Computed values

Formula  System  Functional  Remark  Result
clean Mo(110) surface  Mo(CO)6 adsorbed on a full inhibitor layer of aniline (bound by aniline → C6H6N* + ½ H2; 2.6 per nm²), simulation cell cross-section 1.54 nm²  transition-state theory on optB88-vdW//r2SCAN+rVV10  not checked against measurements; with estimated vibrations  activation energy of non-dissociative desorption at 250 °C (Arrhenius) 0.48 eV; decadic logarithm of the molecular desorption rate constant in s⁻¹ at 150 °C 10.7; decadic logarithm of the molecular desorption rate constant in s⁻¹ at 250 °C 11.8; decadic logarithm of the molecular desorption rate constant in s⁻¹ at 350 °C 12.5
hydroxylated monoclinic ZrO2(-111), with 4.5 bridging OH per nm²  bis(ethylcyclopentadienyl)ruthenium adsorbed on a full inhibitor layer of aniline (bound by aniline + OH* → C6H6N* + H2O; 2.3 per nm²), less one molecule per cell,, 1.33 nm² cell  transition-state theory on optB88-vdW//r2SCAN+rVV10  not checked against measurements; with estimated vibrations  activation energy of non-dissociative desorption at 250 °C (Arrhenius) 1.35 eV; decadic logarithm of the molecular desorption rate constant in s⁻¹ at 150 °C 2.1; decadic logarithm of the molecular desorption rate constant in s⁻¹ at 250 °C 5.2; decadic logarithm of the molecular desorption rate constant in s⁻¹ at 350 °C 7.3
amorphous SiO2 with 4.1 OH/nm²  acetone adsorbed, simulation cell cross-section 1.45 nm²  transition-state theory on HSE06-D3(BJ)//r2SCAN+rVV10  not checked against measurements; one patch of a glass that a learned potential made; the slab has a lower form  activation energy of non-dissociative desorption at 250 °C (Arrhenius) 1.10 eV; decadic logarithm of the molecular desorption rate constant in s⁻¹ at 150 °C 4.4; decadic logarithm of the molecular desorption rate constant in s⁻¹ at 250 °C 6.9; decadic logarithm of the molecular desorption rate constant in s⁻¹ at 350 °C 8.6; decadic logarithm of the molecular desorption rate constant in s⁻¹ at 450 °C 9.8
amorphous HfO2 with 6.7 OH/nm²  tricarbonyl(trimethylenemethane)ruthenium adsorbed on a full inhibitor layer of (dimethylamino)trimethylsilane (bound by SiMe3(NMe2) + H* → SiC3H9* + C2H7N; 2.5 per nm²), less one molecule per cell,, simulation cell cross-section 1.19 nm²  transition-state theory on optB88-vdW//r2SCAN+rVV10  not checked against measurements; one patch of a glass that a learned potential made; with estimated vibrations  activation energy of non-dissociative desorption at 250 °C (Arrhenius) 0.85 eV; decadic logarithm of the molecular desorption rate constant in s⁻¹ at 150 °C 7.4; decadic logarithm of the molecular desorption rate constant in s⁻¹ at 250 °C 9.3; decadic logarithm of the molecular desorption rate constant in s⁻¹ at 350 °C 10.6
bare Cu(111)  (cyclopentadienyl)tris(dimethylamido)hafnium adsorbed on a full inhibitor layer of ethanethiol (bound by EtSH → C2H5S* + ½ H2; 6.1 per nm²), less one molecule per cell,, 1.48 nm² cell  transition-state theory on optB88-vdW//r2SCAN+rVV10  not checked against measurements; with estimated vibrations  activation energy of non-dissociative desorption at 250 °C (Arrhenius) 0.87 eV; decadic logarithm of the molecular desorption rate constant in s⁻¹ at 150 °C 8.7; decadic logarithm of the molecular desorption rate constant in s⁻¹ at 250 °C 10.7; decadic logarithm of the molecular desorption rate constant in s⁻¹ at 350 °C 12.0
clean TiN(100)  MoCl5 adsorbed on a full inhibitor layer of butylphosphonic acid (bound by BuPO3H2 → PC4H10O3* + ½ H2; 5.6 per nm²), simulation cell cross-section 1.78 nm²  transition-state theory on r2SCAN+rVV10  not checked against measurements; the adsorbed precursor is ionized, so this holds only at about one per cell; with estimated vibrations  activation energy of non-dissociative desorption at 400 °C (Arrhenius) 1.18 eV; base-10 logarithm of the Arrhenius A factor for non-dissociative desorption in s⁻¹ at 400 °C 16.8; decadic logarithm of the molecular desorption rate constant in s⁻¹ at 250 °C 5.4; decadic logarithm of the molecular desorption rate constant in s⁻¹ at 400 °C 8.0; decadic logarithm of the molecular desorption rate constant in s⁻¹ at 550 °C 9.6
clean W(110) surface  trimethylaluminium adsorbed on a full inhibitor layer of butanethiol (bound by BuSH → C4H9* + S* + ½ H2; 2.7 per nm²), less one molecule per cell,, simulation cell cross-section 1.48 nm²  transition-state theory on optB88-vdW//r2SCAN+rVV10  not checked against measurements; with estimated vibrations  activation energy of non-dissociative desorption at 250 °C (Arrhenius) 1.57 eV; decadic logarithm of the molecular desorption rate constant in s⁻¹ at 150 °C 0.6; decadic logarithm of the molecular desorption rate constant in s⁻¹ at 250 °C 4.2; decadic logarithm of the molecular desorption rate constant in s⁻¹ at 350 °C 6.6
H-covered Ru(0001) (1 ML, fcc sites)  HfCl4 adsorbed, simulation cell cross-section 1.01 nm²  transition-state theory on optB88-vdW//r2SCAN+rVV10  not checked against measurements; another reaction may be faster  activation energy of non-dissociative desorption at 250 °C (Arrhenius) 0.43 eV; decadic logarithm of the molecular desorption rate constant in s⁻¹ at 150 °C 10.9; decadic logarithm of the molecular desorption rate constant in s⁻¹ at 250 °C 11.9; decadic logarithm of the molecular desorption rate constant in s⁻¹ at 350 °C 12.6; decadic logarithm of the molecular desorption rate constant in s⁻¹ at 450 °C 13.0